Calculations on the reaction SiH3CH3(g) → SiH2CH3* + H* (dissociative adsorption) at two top atoms that surface each other across a trough (bare Si and bare Si) on H-covered Si(110) surface, apart from the reacting sites (1.25 nm² cell) with transition-state theory on HSE06-D3(BJ)//r2SCAN+rVV10 (remark: r2SCAN+rVV10 missed its lab check on barriers) yield a log rate (base 10, s⁻¹ per free site) with the gas at 1 Torr as the initial state, at 400 °C of 3.7, a log rate (base 10, s⁻¹ per free site) with the gas at 1 Torr as the initial state, at 600 °C of 3.3, a log rate (base 10, s⁻¹ per free site) with the gas at 1 Torr as the initial state, at 800 °C of 3.1, a log rate (base 10, s⁻¹ per free site) with the gas at 1 Torr as the initial state, at 1000 °C of 3.0, a lg(k/s⁻¹), adsorbed state → TS, at 400 °C of 12.0 and a lg(k/s⁻¹), adsorbed state → TS, at 600 °C of 12.1.
With transition-state theory on rev-vdW-DF2//r2SCAN+rVV10, we obtain for the etch step (*O)3SiCl + Cl2(g) → (*O)2SiCl2 + *OCl (Cl2 breaking the Si-O back bond) on amorphous SiO2 slab terminated with OH at an areal density of 4.1 nm⁻² (at the Si that starts bonded to O at 1.61, O at 1.63, O at 1.64 and Cl at 2.01 Å, whose 1.64 Å bond breaks, 1.45 nm² cell) (remark: r2SCAN+rVV10 missed its lab check on barriers; a lower path may exist; one patch of a glass that a learned potential made; one site of one small amorphous model; the surface is metastable, as it has a lower form) a log10 of the rate of passage through the TS in s⁻¹ per free site from the gas-phase reactant at 1 Torr and 25 °C of -36.3, a log10 of the rate of passage through the TS in s⁻¹ per free site from the gas-phase reactant at 1 Torr and 250 °C of -19.6, a log10 of the rate of passage through the TS in s⁻¹ per free site from the gas-phase reactant at 1 Torr and 600 °C of -10.6, a log₁₀[k(25 °C)/s⁻¹] for reaction from the adsorbed complex of -33.9, a log₁₀[k(250 °C)/s⁻¹] for reaction from the adsorbed complex of -14.2 and a log₁₀[k(600 °C)/s⁻¹] for reaction from the adsorbed complex of -3.8.
With transition-state theory on HSE06-D3(BJ)//r2SCAN+rVV10 with a ωB97M-V cluster correction, we obtain for the etch step Cl2(g) → Cl (on the site's neighbour Ge and the site's own Ge) + Cl (on the site's own Ge), with the surface's Ge-Ge parted (the first reaction of Cl2 near the Ge-Si back bond of (*Ge)(*Si)GeCl2; once the site has reacted with 1 Cl2) on dimerized Si0.5Ge0.5(100)-(2×1) with all dimer atoms singly capped by chlorine (at a site with one Ge that starts bonded to Cl at 2.18, Cl at 2.27, Si at 2.44 and Ge at 2.52 Å, 1.22 nm² cell) (remark: r2SCAN+rVV10 missed its lab check on barriers; another bond may react more easily; includes the strain of a crowded layer; one random arrangement of the alloy) a log10 of the rate of passage through the TS in s⁻¹ per free site from the gas-phase reactant at 1 Torr and 25 °C of -10.7, a log10 of the rate of passage through the TS in s⁻¹ per free site from the gas-phase reactant at 1 Torr and 250 °C of -5.1, a log10 of the rate of passage through the TS in s⁻¹ per free site from the gas-phase reactant at 1 Torr and 600 °C of -2.0, a log₁₀[k(25 °C)/s⁻¹] for reaction from the adsorbed complex of -3.4 and a log₁₀[k(250 °C)/s⁻¹] for reaction from the adsorbed complex of 3.1.
With transition-state theory on ωB97M-V//r2SCAN+rVV10 with a CCSD(T) cluster correction, we obtain for the reaction C2H4(g) → C2H4* (addition to dangling bonds; one C atom bonds to the bare site) at a bare C atom on otherwise H-covered diamond(001)-2×1 (a neighbouring C bears H, 1.01 nm² cell) (remark: r2SCAN+rVV10 missed its lab check on barriers) a log rate (base 10, s⁻¹ per free site) with the gas at 1 Torr as the initial state, at 700 °C of 2.1, a log rate (base 10, s⁻¹ per free site) with the gas at 1 Torr as the initial state, at 900 °C of 2.3 and a log rate (base 10, s⁻¹ per free site) with the gas at 1 Torr as the initial state, at 1100 °C of 2.4.
With transition-state theory on r2SCAN+rVV10, we obtain for the reaction GeH4(g) → GeH3* + H* (dissociative adsorption) at the two atoms of one dimer (bare Ge and bare Ge) on clean Ge0.875Sn0.125(001)-(2×1) strained to Ge (−1.9%) (2.56 nm² cell) (remark: this method missed its lab check on barriers; one random arrangement of the alloy) a log rate (base 10, s⁻¹ per free site) with the gas at 1 Torr as the initial state, at 300 °C of 0.8, a log rate (base 10, s⁻¹ per free site) with the gas at 1 Torr as the initial state, at 400 °C of 1.1, a log rate (base 10, s⁻¹ per free site) with the gas at 1 Torr as the initial state, at 500 °C of 1.4, a lg(k/s⁻¹), adsorbed state → TS, at 300 °C of 7.2, a lg(k/s⁻¹), adsorbed state → TS, at 400 °C of 8.0 and a lg(k/s⁻¹), adsorbed state → TS, at 500 °C of 8.6.
With transition-state theory on HSE06-D3(BJ)//r2SCAN+rVV10 with a CCSD(T) cluster correction, we obtain for the etch step (*C)3SiH + HCl(g) → (*C)3SiCl + H2(g) (HCl replacing H) on SiC (4H polytype, (0001) surface, each top Si singly H-terminated) (0.98 nm² cell) (remark: r2SCAN+rVV10 missed its lab check on barriers; on the hexagonally stacked one of this polytype's two terraces) a log10 of the rate of passage through the TS in s⁻¹ per free site from the gas-phase reactant at 1 Torr and 25 °C of -28.2, a log10 of the rate of passage through the TS in s⁻¹ per free site from the gas-phase reactant at 1 Torr and 250 °C of -14.8, a log10 of the rate of passage through the TS in s⁻¹ per free site from the gas-phase reactant at 1 Torr and 600 °C of -7.6 and a log₁₀[k(25 °C)/s⁻¹] for reaction from the adsorbed complex of -21.4.
Calculations on the reaction C2H2(g) → C2H2* (addition to dangling bonds; one C atom bonds to each site) at the two atoms of one dimer (bare Ge and bare Ge) on otherwise H-passivated Ge(001)-2×1 surface (2.56 nm² cell) with transition-state theory on HSE06-D3(BJ)//r2SCAN+rVV10 (remark: r2SCAN+rVV10 missed its lab check on barriers) yield a log rate (base 10, s⁻¹ per free site) with the gas at 1 Torr as the initial state, at 300 °C of 4.7, a log rate (base 10, s⁻¹ per free site) with the gas at 1 Torr as the initial state, at 400 °C of 4.4, a log rate (base 10, s⁻¹ per free site) with the gas at 1 Torr as the initial state, at 500 °C of 4.2, a lg(k/s⁻¹), adsorbed state → TS, at 300 °C of 9.6, a lg(k/s⁻¹), adsorbed state → TS, at 400 °C of 10.0 and a lg(k/s⁻¹), adsorbed state → TS, at 500 °C of 10.2.
Calculations on the etch step CF4(g) → CF3 (on 1 Cu) + F (on 3 Cu) (CF4 breaking its C-F bond) on adsorbate-free Cu(111) (0.88 nm² cell) with transition-state theory on rev-vdW-DF2//r2SCAN+rVV10 (remark: not checked against measurements) yield a lg(r/s⁻¹) per free surface site at 25 °C, starting from the gas at a pressure of 1 Torr of -24.6, a lg(r/s⁻¹) per free surface site at 250 °C, starting from the gas at a pressure of 1 Torr of -12.2, a lg(r/s⁻¹) per free surface site at 600 °C, starting from the gas at a pressure of 1 Torr of -5.3 and a log10 of the rate coefficient in s⁻¹ for crossing the activation barrier from the adsorbed state, 25 °C of -16.3.